First-principles data

Formula  Symmetry  Case  Method  Remark  Principal ¹⁷O hyperfine value (smallest in size) [MHz]  Principal ¹⁷O hyperfine value (middle in size) [MHz]  Principal ¹⁷O hyperfine value (largest in size) [MHz]  Core-polarization part of the isotropic ¹⁷O hyperfine coupling [MHz]
monoclinic HfO2  P21/c  Ag on Hf's site, charge +2, spin 1/2, about C1 symmetry, nucleus: O with 3 Hf at 2.06 to 2.11 Å, 2.61 Å from the atom with the most spin  HSE  -  2.51  2.90  -45.3  13.5
alpha-Al2O3  R-3c  (Si_Al + O_i) complex, charge 0, spin 1/2, about C1 symmetry, nucleus: O with 3 Al at 1.85 to 2.16 Å and 2 O at 1.89 to 2.08 Å, part of the defect and with the most spin  HSE  this charge is never the stable one  11.5  11.9  -246  72.3
beta-Ga2O3  C2/m  (C_O + Sn_Ga) complex, charge 0, spin 1/2, on the Ga site with 6 O at a mean 2.00 Å and the O site with 3 Ga at a mean 1.87 Å, about Cs symmetry, nucleus: O with 3 Ga at 1.86 to 1.95 Å, 2.99 Å from the atom with the most spin, mean of 2 alike  HSE  this charge is never the stable one  -3.73  -3.89  -11.0  1.66
zircon-type HfSiO4  -  vanadium-for-Hf substitution, charge 0, spin 1/2, about D2d symmetry, nucleus: O with 1 Si at 1.62 Å and 2 Hf at 2.12 to 2.26 Å, 4.04 Å from the atom with the most spin, mean of 8 alike  HSE  -  0.00  -0.01  -0.71  0.05